First-principles data

- Sn3PS4Cl3 (R3): r2SCAN+rVV10 shifted to the HSE06 gap refractive index for 589 nm light polarised normal to the c axis 2.34, index of refraction for c-polarized light (589 nm) 2.64
- Rb3AmO4 (P2/c): r2SCAN local magnetic moment on Am 3.97 μB